Relaxed structures from a DFT study of a Si vacancy near the interface of SiO2 on relaxed Si0.75Ge0.25(001)

They can include metastable forms and reference structures, such as a clean host or a free molecule. Learned potentials proposed many of the starting structures, and made any amorphous part.

A periodic cell (Ge24H4O72Si111, charge -1, net moment 1 μB), relaxed in r2SCAN:
211
Lattice="10.9898 0 0 0 10.9898 0 0.0872 0.6446 30.3031" pbc="T T T"
H 2.675 8.34 0.076
O 10.575 5.252 0.165
O 10.867 0.374 0.314
O 5.238 9.114 0.449
O 3.453 10.942 0.406
Ge 6.537 1.206 0.583
Ge 1.673 7.317 0.596
Si 4.642 4.705 0.729
Si 6.522 6.261 0.751
Si 9.815 10.197 0.802
Si 0.907 1.537 0.851
Si 9.453 4.361 0.932
Si 2.68 0.397 1.827
Si 5.72 8.228 1.754
Si 2.825 5.69 1.925
Si 5.52 2.906 1.982
Si 0.048 8.501 1.964
Si 8.15 0.203 2.073
Si 10.774 2.96 2.219
Si 8.148 5.656 2.296
Si 4.069 1.608 3.314
Si 1.387 4.331 3.307
Si 4.164 7.096 3.267
Si 6.886 9.667 3.306
Si 1.48 9.831 3.273
Si 9.624 7.148 3.365
Si 9.471 1.545 3.513
Si 6.868 4.15 3.506
Ge 5.451 0.124 4.638
Ge 10.993 0.138 4.714
Si 2.707 2.958 4.724
Ge 5.448 5.64 4.725
Ge 10.981 5.69 4.712
Si 2.81 8.458 4.667
Si 8.273 8.453 4.772
Si 8.217 2.897 4.918
Si 4.071 4.28 6.135
Ge 6.884 7.039 6.13
Ge 1.407 7.098 6.088
Si 4.105 9.794 6.103
Ge 6.815 1.489 6.184
Ge 1.331 1.576 6.164
Si 9.617 4.304 6.171
Si 9.615 9.797 6.168
Si 2.777 0.184 7.493
Si 5.43 2.911 7.519
Si 2.734 5.669 7.479
Si 8.255 5.652 7.528
Si 10.995 8.437 7.505
Si 5.493 8.466 7.475
Si 10.893 2.925 7.593
Si 8.229 11.13 7.559
Si 1.385 4.273 8.833
Si 4.087 7.104 8.784
Si 9.615 7.055 8.846
Si 1.4 9.804 8.839
Si 4.161 1.49 8.901
Si 6.848 4.271 8.856
Si 6.825 9.812 8.896
Si 9.45 1.561 9.006
Ge 5.469 5.725 10.136
Si 2.803 2.933 10.16
Ge 10.982 5.63 10.203
Si 8.249 8.447 10.17
Si 2.79 8.453 10.203
Ge 10.999 11.183 10.227
Ge 5.711 0.361 10.425
Ge 7.952 2.909 10.557
Si 4.207 4.255 11.516
Si 4.223 9.799 11.5
Ge 1.467 1.6 11.619
Si 9.635 4.279 11.636
Ge 1.461 6.993 11.568
Ge 6.918 7.056 11.586
Si 9.636 9.748 11.552
Si 5.864 2.954 12.614
Si 5.508 8.428 12.947
Si 11.019 8.385 12.89
Si 2.925 11.162 12.892
Si 0.064 2.971 13.004
Si 2.846 5.568 12.959
Si 8.339 5.699 12.955
Si 8.355 11.108 12.962
Si 4.466 1.589 14.076
Si 1.44 9.784 14.11
Si 9.677 1.571 14.292
Si 6.935 4.369 14.264
Si 4.123 7.026 14.279
Si 9.714 6.997 14.306
Si 7.018 9.701 14.264
Si 1.504 4.245 14.403
Si 2.695 8.404 15.538
Si 2.991 2.799 15.59
Si 8.329 3.014 15.589
Ge 0.133 11.141 15.598
Ge 5.751 11.178 15.584
Ge 5.535 5.783 15.725
Si 8.392 8.375 15.667
Ge 0.133 5.71 15.806
Ge 3.83 10.144 16.629
Si 2.109 0.817 16.745
Si 10.179 9.354 16.84
Si 7.156 1.579 16.965
Si 4.267 4.216 17.006
Si 0.933 7.702 16.961
Si 6.936 7.221 17.124
Ge 9.785 4.124 17.151
H 10.777 3.054 17.625
O 8.387 0.959 17.897
O 3.293 5.038 18.102
O 7.544 6.089 18.125
H 4.031 9.782 18.09
Si 5.52 2.629 18.233
O 6.333 8.352 18.18
O 1.919 0.679 18.418
O 9.8 9.782 18.402
O 1.152 7.596 18.622
O 4.406 1.503 18.68
Si 8.765 5.391 18.917
Si 8.868 10.932 19.049
O 2.264 2.946 19.345
Si 2.397 4.52 19.346
O 0.901 5.099 19.274
Si 2.944 1.5 19.363
O 9.786 6.567 19.422
O 6.123 3.169 19.643
Si 0.397 6.591 19.641
Si 6.484 9.043 19.634
O 7.512 10.282 19.654
O 9.718 0.717 20.212
O 5.035 9.582 20.164
O 8.116 4.731 20.266
Si 6.648 4.222 20.725
O 3.016 4.91 20.78
O 5.573 5.427 20.835
O 7.012 7.988 20.767
O 3.149 1.054 20.896
O 3.804 7.384 20.87
O 0.774 6.875 21.186
Si 4.129 5.887 21.379
Si 4.21 8.864 21.367
Si 10.275 11.314 21.683
O 2.886 9.657 21.823
O 0.873 0.491 21.939
O 9.962 9.741 21.862
O 6.752 3.455 22.137
Si 2.458 11.205 22.081
Si 6.746 8.035 22.368
O 5.272 8.691 22.605
Si 0.435 6.626 22.739
O 9.481 1.16 22.814
O 4.027 5.823 22.989
O 6.857 6.545 22.96
O 10.115 7.483 23.094
O 7.84 8.926 23.141
Si 9.45 8.929 23.148
O 10.927 5.139 23.154
O 3.002 0.608 23.552
O 1.747 6.98 23.631
Si 6.349 3.101 23.655
O 5.002 2.234 23.762
Si 9.071 1.839 24.22
Si 3.101 6.309 24.228
O 7.507 2.174 24.262
O 9.926 3.173 24.422
Si 7.041 5.875 24.42
O 6.199 4.49 24.483
Si 10.041 4.766 24.464
O 9.924 9.544 24.531
Si 3.93 1.389 24.625
O 8.597 5.487 24.559
O 2.777 5.025 25.139
O 3.904 7.386 25.129
O 3.004 2.438 25.427
O 9.336 0.889 25.49
O 6.494 6.939 25.524
O 4.632 11.418 25.74
O 10.822 5.194 25.806
Si 10.054 10.481 25.801
O 0.649 10.688 26.027
Si 3.136 3.854 26.18
Si 5.115 7.509 26.206
O 5.201 9.051 26.697
O 4.583 4.041 26.872
O 9.39 9.797 27.111
Si 4.467 10.458 27.055
O 2.883 10.235 27.299
O 2.132 3.882 27.42
Si 10.55 5.123 27.392
Si 1.414 10.856 27.44
O 4.832 6.584 27.502
O 9.051 5.64 27.736
O 1.367 1.42 27.817
O 10.69 3.593 27.96
Si 5.111 5.064 28.009
O 6.68 4.707 28.13
O 0.642 6.129 28.074
Si 1.159 2.941 28.278
O 0.595 10.005 28.544
O 5.023 11.083 28.46
Si 10.026 9.521 28.573
Si 7.917 5.428 28.868
O 10.056 7.974 28.984
Si 0.276 6.966 29.422
O 4.402 4.91 29.456
O 7.339 6.806 29.537
H 7.323 2.397 29.65
O 9.204 10.327 29.701
O 1.513 3.026 29.843
O 8.524 4.472 30.043
Si 5.016 11.216 30.109

A periodic cell (Ge24H4O72Si111, charge -1, net moment 1 μB), relaxed in r2SCAN:
211
Lattice="10.9898 0 0 0 10.9898 0 0.0872 0.6446 30.3031" pbc="T T T"
H 2.685 8.384 0.074
O 10.607 5.272 0.152
O 10.884 0.408 0.32
O 3.469 10.974 0.418
O 5.259 9.153 0.455
Ge 6.55 1.248 0.578
Ge 1.684 7.36 0.595
Si 4.66 4.744 0.734
Si 6.54 6.302 0.757
Si 9.828 10.236 0.813
Si 0.925 1.573 0.853
Si 9.472 4.41 0.934
Si 2.698 0.439 1.838
Si 5.738 8.268 1.762
Si 2.839 5.732 1.921
Si 5.54 2.946 1.987
Si 0.065 8.546 1.973
Si 8.163 0.252 2.074
Si 10.787 3 2.215
Si 8.179 5.719 2.302
Si 4.087 1.651 3.326
Si 1.396 4.377 3.298
Si 4.177 7.138 3.263
Si 6.903 9.716 3.309
Si 1.492 9.877 3.288
Si 9.643 7.22 3.393
Si 9.489 1.588 3.517
Si 6.904 4.192 3.497
Ge 5.472 0.162 4.65
Ge 0.013 0.185 4.735
Si 2.706 3.002 4.72
Ge 5.476 5.681 4.703
Ge 11.001 5.737 4.712
Si 2.824 8.496 4.669
Si 8.301 8.556 4.803
Si 8.243 2.942 4.926
Si 4.08 4.334 6.101
Ge 1.418 7.149 6.093
Ge 6.91 7.091 6.095
Si 4.117 9.827 6.106
Ge 6.853 1.516 6.193
Ge 1.32 1.64 6.186
Si 9.657 4.343 6.174
Si 9.616 9.921 6.251
Si 2.759 0.209 7.48
Si 5.44 2.948 7.463
Si 2.771 5.718 7.467
Si 8.276 5.699 7.492
Si 5.516 8.479 7.456
Si 10.995 8.484 7.512
Si 8.298 0.348 7.712
Si 10.893 2.983 7.657
Si 6.885 4.279 8.744
Si 4.134 1.558 8.844
Si 1.439 4.325 8.816
Si 4.135 7.108 8.795
Si 9.645 7.066 8.843
Si 6.909 9.8 8.828
Si 1.375 9.86 8.852
Si 9.388 1.956 9.355
Ge 5.516 5.656 10.149
Si 2.801 2.948 10.178
Ge 0.028 5.636 10.201
Si 8.28 8.443 10.175
Si 2.785 8.462 10.2
Ge 5.545 11.169 10.226
Ge 10.955 0.273 10.263
Ge 7.202 1.624 11.311
Si 9.695 3.999 11.318
Ge 1.513 1.562 11.643
Si 4.192 4.249 11.556
Ge 1.469 7.003 11.578
Ge 6.96 7.003 11.56
Si 4.2 9.741 11.573
Si 9.649 9.745 11.575
Si 5.684 2.917 12.804
Si 8.359 5.464 12.755
Si 10.999 8.344 12.881
Si 8.32 11.138 12.909
Si 0.075 2.941 12.956
Si 2.827 5.565 12.958
Si 5.548 8.366 12.951
Si 2.912 11.122 12.951
Si 1.406 9.735 14.128
Si 4.356 1.558 14.217
Si 9.677 6.856 14.185
Si 7.01 9.699 14.248
Si 9.688 1.548 14.268
Si 6.932 4.333 14.255
Si 4.122 7.001 14.279
Si 1.476 4.226 14.392
Si 2.685 8.369 15.541
Si 8.323 2.969 15.572
Si 8.38 8.287 15.567
Ge 0.102 11.11 15.603
Ge 5.726 11.124 15.628
Si 2.891 2.778 15.67
Ge 5.533 5.749 15.716
Ge 0.096 5.676 15.768
Ge 3.786 10.108 16.666
Si 2.051 0.783 16.796
Si 10.146 9.288 16.787
Si 0.908 7.657 16.931
Si 7.153 1.546 16.967
Si 4.246 4.191 17.011
Ge 9.771 4.09 17.129
Si 6.931 7.199 17.092
H 10.771 3.029 17.609
O 8.392 0.941 17.897
O 3.322 5.042 18.13
O 7.547 6.078 18.098
O 6.353 8.348 18.144
H 3.968 9.714 18.121
Si 5.502 2.594 18.224
O 9.728 9.702 18.345
O 1.888 0.646 18.471
O 1.123 7.557 18.593
O 4.396 1.45 18.652
Si 8.753 5.359 18.89
Si 8.864 10.886 19.028
O 2.296 2.931 19.341
O 0.907 5.066 19.267
Si 2.95 1.475 19.373
Si 2.409 4.507 19.356
O 9.776 6.521 19.419
O 6.064 3.144 19.649
Si 0.387 6.555 19.627
Si 6.485 9.02 19.611
O 7.504 10.267 19.655
O 5.032 9.553 20.139
O 9.749 0.648 20.18
O 8.09 4.69 20.227
Si 6.622 4.205 20.707
O 7.011 7.959 20.739
O 3.003 4.897 20.802
O 5.562 5.422 20.82
O 3.184 1.056 20.909
O 3.787 7.374 20.868
O 0.765 6.854 21.169
Si 4.124 5.88 21.379
Si 4.213 8.852 21.355
Si 10.299 11.3 21.667
O 2.901 9.657 21.824
O 0.894 0.5 21.921
O 10.007 9.731 21.891
O 6.741 3.455 22.126
Si 2.476 11.206 22.085
Si 6.756 8.019 22.342
O 5.284 8.676 22.584
Si 0.439 6.61 22.726
O 9.496 1.17 22.777
O 6.87 6.534 22.947
O 4.045 5.825 22.991
O 10.119 7.464 23.089
O 7.85 8.919 23.104
O 10.933 5.126 23.153
Si 9.459 8.911 23.155
O 3.005 0.606 23.563
Si 6.351 3.099 23.645
O 1.754 6.972 23.611
O 5.001 2.238 23.758
Si 9.077 1.835 24.19
O 7.512 2.163 24.231
Si 3.109 6.316 24.221
O 9.923 3.171 24.419
Si 7.045 5.874 24.413
O 6.21 4.485 24.481
Si 10.043 4.764 24.464
Si 3.935 1.396 24.628
O 8.601 5.49 24.563
O 9.897 9.495 24.563
O 2.794 5.035 25.139
O 3.9 7.405 25.118
O 3.014 2.448 25.432
O 9.339 0.875 25.452
O 6.488 6.947 25.507
O 4.645 11.432 25.743
O 10.824 5.195 25.806
Si 10.047 10.473 25.801
O 0.644 10.68 26.021
Si 3.146 3.866 26.183
Si 5.114 7.523 26.194
O 5.197 9.063 26.695
O 4.59 4.05 26.886
O 9.382 9.827 27.129
Si 4.47 10.475 27.058
O 2.883 10.269 27.298
O 2.132 3.901 27.414
Si 10.556 5.155 27.393
Si 1.408 10.877 27.432
O 4.83 6.599 27.49
O 9.06 5.678 27.739
O 1.339 1.445 27.794
O 10.693 3.633 27.981
Si 5.118 5.086 28.011
O 6.691 4.742 28.133
O 0.649 6.175 28.058
Si 1.159 2.964 28.275
O 0.597 10.031 28.547
O 5.028 11.1 28.464
Si 10.028 9.552 28.586
Si 7.924 5.471 28.871
O 10.06 8.005 29
Si 0.291 7.002 29.416
O 4.418 4.944 29.463
O 7.343 6.851 29.536
H 7.332 2.443 29.645
O 9.213 10.361 29.716
O 1.538 3.039 29.835
O 8.527 4.526 30.057
Si 5.029 11.25 30.111

A periodic cell (Ge24H4O72Si111, charge -1, net moment 1 μB), relaxed in r2SCAN:
211
Lattice="10.9898 0 0 0 10.9898 0 0.0872 0.6446 30.3031" pbc="T T T"
H 2.72 8.342 0.024
O 10.622 5.248 0.128
O 10.897 0.387 0.284
O 5.277 9.123 0.426
O 3.495 10.953 0.375
Ge 6.595 1.211 0.55
Ge 1.719 7.321 0.55
Si 4.688 4.707 0.703
Si 6.564 6.266 0.72
Si 0.942 1.541 0.828
Si 9.856 10.203 0.778
Si 9.495 4.365 0.899
Si 5.761 8.23 1.724
Si 2.72 0.403 1.795
Si 5.579 2.911 1.945
Si 2.873 5.701 1.888
Si 0.102 8.511 1.921
Si 8.197 0.208 2.053
Si 10.817 2.969 2.194
Si 8.197 5.668 2.261
Si 4.202 7.107 3.24
Si 1.53 9.831 3.242
Si 4.124 1.611 3.263
Si 1.443 4.342 3.263
Si 9.678 7.164 3.316
Si 6.932 9.662 3.269
Si 9.52 1.55 3.49
Si 6.914 4.165 3.476
Ge 5.475 0.101 4.583
Ge 0.061 0.139 4.685
Si 2.785 2.971 4.668
Ge 0.061 5.721 4.652
Ge 5.49 5.658 4.699
Si 2.849 8.461 4.654
Si 8.327 8.457 4.734
Si 8.264 2.91 4.887
Ge 6.835 1.466 6.095
Ge 1.43 1.581 6.092
Si 4.112 4.303 6.111
Si 9.694 4.344 6.085
Ge 1.453 7.104 6.085
Ge 6.933 7.051 6.099
Si 4.148 9.787 6.093
Si 9.674 9.789 6.134
Si 2.813 0.182 7.482
Si 8.287 0.179 7.479
Si 5.503 2.911 7.453
Si 11.004 2.963 7.462
Si 8.313 5.644 7.473
Si 2.775 5.671 7.492
Si 0.033 8.427 7.511
Si 5.538 8.453 7.472
Si 7.128 4.046 8.748
Si 9.418 1.801 8.774
Si 1.392 4.291 8.84
Si 4.196 7.031 8.808
Si 1.397 9.837 8.835
Si 6.92 9.815 8.837
Si 4.172 1.565 8.852
Si 9.639 7.028 8.853
Ge 5.65 5.525 10.144
Ge 10.892 0.322 10.18
Si 2.803 2.952 10.182
Si 2.819 8.435 10.215
Si 8.277 8.441 10.177
Ge 5.675 0.313 10.268
Ge 10.883 5.518 10.258
Ge 7.272 1.905 11.542
Ge 1.424 1.62 11.615
Si 9.433 4.032 11.609
Si 4.178 4.272 11.576
Ge 1.393 6.984 11.556
Ge 6.928 7.033 11.58
Si 4.222 9.83 11.551
Si 9.603 9.816 11.555
Si 8.287 5.611 12.944
Si 10.97 8.405 12.861
Si 2.859 11.178 12.921
Si 5.601 2.995 12.951
Si 11.007 2.976 13.023
Si 2.792 5.605 12.961
Si 5.509 8.421 12.952
Si 8.31 11.205 12.962
Si 1.382 9.781 14.118
Si 4.271 1.596 14.27
Si 9.659 6.978 14.26
Si 4.081 7.051 14.288
Si 6.98 9.748 14.264
Si 9.673 1.573 14.351
Si 1.449 4.265 14.42
Si 6.855 4.42 14.379
Si 2.644 8.419 15.545
Si 8.284 3.017 15.623
Si 8.342 8.372 15.629
Ge 0.092 11.126 15.639
Ge 5.678 11.161 15.641
Si 2.837 2.818 15.732
Ge 0.073 5.726 15.792
Ge 5.454 5.83 15.8
Ge 3.754 10.137 16.696
Si 2.023 0.812 16.84
Si 10.121 9.328 16.841
Si 7.107 1.574 16.989
Si 0.882 7.693 16.956
Si 4.196 4.237 17.07
Si 6.89 7.263 17.134
Ge 9.741 4.147 17.162
H 10.746 3.093 17.644
O 8.345 0.959 17.917
O 7.517 6.139 18.132
H 3.938 9.726 18.147
O 3.259 5.046 18.203
O 6.328 8.417 18.184
Si 5.47 2.629 18.254
O 9.723 9.754 18.399
O 1.85 0.666 18.512
O 1.122 7.585 18.613
O 4.343 1.513 18.697
Si 8.731 5.425 18.919
Si 8.839 10.932 19.064
O 0.852 5.101 19.336
Si 2.899 1.501 19.42
O 2.212 2.944 19.432
Si 2.344 4.519 19.429
O 9.752 6.592 19.444
O 6.096 3.143 19.666
Si 0.363 6.61 19.656
Si 6.465 9.07 19.656
O 7.488 10.313 19.712
O 9.729 0.707 20.203
O 5.012 9.594 20.19
O 8.079 4.744 20.254
Si 6.625 4.213 20.728
O 5.533 5.402 20.837
O 6.99 7.989 20.765
O 3.15 1.048 20.943
O 2.958 4.918 20.865
O 3.793 7.381 20.874
O 0.754 6.934 21.19
Si 4.109 5.888 21.402
Si 4.195 8.858 21.386
Si 10.268 11.3 21.679
O 9.949 9.726 21.848
O 2.87 9.642 21.854
O 0.861 0.477 21.962
O 6.767 3.454 22.142
Si 2.446 11.19 22.113
Si 6.737 8.027 22.367
O 5.263 8.675 22.619
Si 0.436 6.649 22.741
O 9.459 1.137 22.807
O 6.864 6.531 22.943
O 4.051 5.855 23.015
O 10.931 5.153 23.126
O 10.117 7.493 23.131
O 7.831 8.918 23.142
Si 9.44 8.933 23.148
O 2.994 0.593 23.583
O 1.751 6.991 23.632
O 5.002 2.231 23.744
Si 6.354 3.092 23.653
Si 9.071 1.838 24.208
Si 3.103 6.328 24.239
O 7.504 2.161 24.27
O 9.922 3.179 24.365
Si 10.045 4.769 24.433
Si 7.045 5.868 24.406
O 6.207 4.482 24.481
O 9.91 9.582 24.515
Si 3.94 1.391 24.623
O 8.602 5.488 24.553
O 2.781 5.034 25.136
O 3.892 7.405 25.153
O 3.021 2.446 25.424
O 9.372 0.921 25.496
O 6.493 6.941 25.501
O 4.662 11.43 25.733
O 10.839 5.176 25.774
Si 10.073 10.501 25.792
O 0.673 10.681 26.011
Si 3.155 3.864 26.17
Si 5.128 7.518 26.201
O 5.229 9.059 26.689
O 4.607 4.055 26.851
Si 4.497 10.468 27.043
O 9.412 9.809 27.099
O 2.912 10.25 27.291
O 2.16 3.89 27.415
Si 10.575 5.125 27.36
Si 1.438 10.86 27.422
O 4.862 6.595 27.503
O 9.079 5.646 27.704
O 1.379 1.426 27.794
O 10.714 3.601 27.945
Si 5.14 5.069 27.991
O 0.667 6.14 28.03
O 6.709 4.709 28.109
Si 1.183 2.946 28.261
O 5.065 11.095 28.442
O 0.622 10.008 28.528
Si 10.053 9.524 28.556
Si 7.949 5.433 28.839
O 10.086 7.977 28.965
O 4.434 4.905 29.438
Si 0.311 6.968 29.385
O 7.376 6.815 29.505
H 7.388 2.384 29.613
O 9.232 10.328 29.686
O 1.548 3.031 29.823
O 8.56 4.479 30.015
Si 5.061 11.226 30.087

A periodic cell (Ge24H4O72Si111), relaxed in r2SCAN:
211
Lattice="10.9898 0 0 0 10.9898 0 0.0872 0.6446 30.3031" pbc="T T T"
H 2.725 8.342 0.022
O 10.621 5.255 0.136
O 10.902 0.381 0.284
O 5.28 9.125 0.421
O 3.501 10.954 0.372
Ge 6.599 1.211 0.541
Ge 1.72 7.318 0.533
Si 4.685 4.706 0.693
Si 6.564 6.263 0.71
Si 0.945 1.54 0.82
Si 9.859 10.198 0.767
Si 9.494 4.363 0.892
Si 5.763 8.229 1.714
Si 2.724 0.401 1.787
Si 5.582 2.912 1.934
Si 2.87 5.701 1.877
Si 0.104 8.504 1.909
Si 8.201 0.206 2.043
Si 10.817 2.965 2.187
Si 8.193 5.663 2.255
Si 4.198 7.108 3.227
Si 1.534 9.825 3.228
Si 4.13 1.611 3.252
Si 1.44 4.339 3.251
Si 9.679 7.156 3.302
Si 6.935 9.663 3.258
Si 9.523 1.546 3.484
Si 6.91 4.165 3.471
Ge 5.481 0.103 4.573
Ge 0.057 5.713 4.643
Si 2.849 8.458 4.646
Ge 0.069 0.13 4.673
Si 2.787 2.97 4.651
Ge 5.482 5.662 4.689
Si 8.328 8.452 4.715
Si 8.264 2.908 4.877
Ge 6.84 1.468 6.089
Ge 1.443 1.573 6.074
Si 4.1 4.308 6.095
Si 9.691 4.337 6.08
Ge 1.45 7.097 6.07
Ge 6.927 7.06 6.082
Si 4.154 9.789 6.079
Si 9.683 9.771 6.114
Si 0.026 2.949 7.442
Si 5.495 2.921 7.431
Si 2.825 0.177 7.475
Si 8.3 0.161 7.451
Si 2.764 5.67 7.487
Si 8.304 5.652 7.455
Si 0.036 8.412 7.505
Si 5.536 8.46 7.465
Si 9.484 1.725 8.743
Si 7.063 4.109 8.727
Si 4.176 1.585 8.842
Si 1.385 4.272 8.833
Si 4.181 7.042 8.791
Si 9.623 7.02 8.846
Si 1.411 9.819 8.819
Si 6.942 9.816 8.826
Ge 5.622 5.556 10.136
Ge 10.925 0.289 10.169
Ge 5.721 0.359 10.233
Si 2.803 2.952 10.186
Ge 10.829 5.463 10.235
Si 2.816 8.43 10.204
Si 8.278 8.439 10.181
Si 9.624 9.805 11.549
Si 4.246 9.854 11.548
Ge 1.43 1.608 11.61
Si 4.17 4.29 11.57
Ge 1.363 6.953 11.556
Ge 6.916 7.042 11.576
Ge 7.311 1.948 11.672
Si 9.35 3.966 11.699
Si 10.973 8.394 12.867
Si 2.868 11.179 12.921
Si 11.009 2.935 13.043
Si 5.593 3.058 12.984
Si 2.785 5.606 12.964
Si 8.242 5.62 12.971
Si 5.51 8.431 12.952
Si 8.374 11.199 12.99
Si 1.391 9.774 14.119
Si 4.285 1.589 14.267
Si 9.666 6.967 14.263
Si 4.074 7.06 14.287
Si 6.979 9.758 14.257
Si 9.693 1.565 14.405
Si 1.445 4.267 14.419
Si 6.843 4.446 14.436
Si 8.288 3.026 15.649
Si 2.646 8.42 15.553
Si 8.344 8.373 15.618
Ge 5.69 11.166 15.645
Si 2.844 2.817 15.722
Ge 0.111 11.107 15.659
Ge 0.071 5.716 15.804
Ge 5.431 5.854 15.826
Ge 3.771 10.134 16.698
Si 2.043 0.806 16.844
Si 10.121 9.315 16.851
Si 7.109 1.577 17.003
Si 0.887 7.687 16.964
Si 4.183 4.244 17.079
Si 6.887 7.281 17.139
Ge 9.746 4.147 17.19
H 10.752 3.086 17.655
O 8.35 0.953 17.911
O 7.53 6.145 18.108
H 3.966 9.731 18.148
O 3.232 5.041 18.199
O 6.339 8.434 18.186
Si 5.468 2.636 18.264
O 9.706 9.743 18.398
O 1.859 0.664 18.508
O 1.129 7.579 18.614
O 4.336 1.527 18.701
Si 8.73 5.444 18.93
Si 8.837 10.931 19.071
O 0.836 5.104 19.343
Si 2.894 1.506 19.431
O 2.192 2.942 19.427
Si 2.327 4.517 19.438
O 9.752 6.613 19.438
O 6.111 3.156 19.659
Si 0.362 6.618 19.668
Si 6.464 9.08 19.667
O 7.48 10.328 19.716
O 9.737 0.707 20.196
O 5.005 9.593 20.186
O 8.072 4.768 20.259
Si 6.623 4.225 20.737
O 5.523 5.405 20.83
O 6.992 7.994 20.765
O 3.144 1.05 20.948
O 2.952 4.916 20.864
O 3.786 7.382 20.871
O 0.755 6.947 21.194
Si 4.101 5.891 21.405
Si 4.189 8.857 21.388
Si 10.264 11.297 21.679
O 2.865 9.643 21.85
O 9.939 9.723 21.835
O 0.857 0.475 21.962
O 6.764 3.458 22.142
Si 2.44 11.19 22.12
Si 6.736 8.027 22.371
O 5.26 8.675 22.616
Si 0.439 6.658 22.749
O 9.446 1.131 22.8
O 6.86 6.529 22.938
O 4.047 5.857 23.015
O 10.937 5.161 23.123
O 10.117 7.499 23.134
O 7.829 8.918 23.144
Si 9.438 8.938 23.145
O 2.991 0.591 23.585
O 1.755 7.003 23.634
O 4.996 2.235 23.74
Si 6.351 3.093 23.656
Si 9.067 1.838 24.202
Si 3.103 6.333 24.243
O 7.5 2.158 24.268
O 9.919 3.18 24.338
Si 10.045 4.768 24.424
Si 7.048 5.869 24.405
O 6.208 4.484 24.482
O 8.605 5.492 24.545
O 9.918 9.601 24.501
Si 3.938 1.394 24.623
O 2.775 5.039 25.137
O 3.898 7.406 25.153
O 3.016 2.448 25.421
O 9.379 0.931 25.494
O 6.499 6.943 25.499
O 4.661 11.434 25.731
O 10.839 5.162 25.77
Si 10.078 10.51 25.786
O 0.678 10.686 26.01
Si 3.151 3.866 26.166
Si 5.135 7.521 26.2
O 5.237 9.062 26.687
O 4.604 4.057 26.845
Si 4.5 10.468 27.037
O 9.415 9.81 27.089
O 2.917 10.245 27.293
O 2.159 3.891 27.415
Si 10.574 5.113 27.355
Si 1.444 10.857 27.422
O 4.87 6.598 27.503
O 9.078 5.638 27.699
O 1.389 1.421 27.805
O 10.714 3.592 27.946
Si 5.138 5.07 27.984
O 0.663 6.13 28.028
O 6.705 4.701 28.112
Si 1.185 2.943 28.259
O 5.069 11.098 28.436
Si 10.054 9.522 28.544
O 0.623 10.003 28.525
Si 7.948 5.427 28.831
O 10.083 7.975 28.959
O 4.429 4.905 29.433
Si 0.305 6.964 29.375
O 7.378 6.81 29.502
H 7.398 2.389 29.611
O 9.234 10.324 29.68
O 1.549 3.035 29.823
O 8.56 4.476 30.011
Si 5.064 11.227 30.076
